Calculated properties

K4CdBr6 (space group R-3c), neutral Br vacancy, 44-atom cell, from the pure elements by DFT (LDA) (remark: doubtful: it includes the strain energy of another functional's geometry) => formation energy 4.10 eV
TiCoP (space group Pnma), (001) surface, 13.5 Å film by hybrid DFT (HSE06) (remark: doubtful: it includes the strain energy of another functional's geometry) => surface energy 2.99 J/m2
La<sub>6</sub>RuTe<sub>5</sub> (space group C2/m, no. 12), (010) surface plane, 13.4 Å film by DFT (PBEsol) => work function 3.21 eV
AuGaSe2 (space group I-42m), (101) surface, 10.3 Å film by WC (remark: doubtful: it includes the strain energy of another functional's geometry) => surface energy 0.33 J/m2
ordered Hf<sub>0.8</sub>Zr<sub>0.2</sub>Se<sub>2</sub> (space group C2/m, no. 12) by DFT (LDA) => theoretical widest gap near the Fermi level 0.382 eV, theoretical gap between filled and empty levels 0.382 eV
lutetium oxybromide (space group R-3m, no. 166), 2D form, 2 layers by r²SCAN+D3(BJ) => ionization potential 7.42 eV
MgAu<sub>6</sub>Zn<sub>5</sub> (space group C2/m, no. 12), neutral point defect N<sub>i</sub>, 24-atom cell by DFT (r2SCAN) => density of states within about 0.4 eV of the Fermi level 0.236 states/eV per atom
Ta<sub>3</sub>B<sub>2</sub> (space group P4/mbm, no. 127), point defect Fe<sub>Ta</sub> (12-fold site), 1 in 18 by OFR2 => density of states within about 0.4 eV of the Fermi level 0.302 states/eV per atom, spin polarisation near the Fermi level 7.26 %, net spin moment of the cell 2.057 μB, largest spin moment on one atom 2.000 μB